Calculated properties

Calculations on tetragonal BaSnN2 in P4/nmm with r²SCAN yield a cell volume per atom of 17.9 Å3/atom.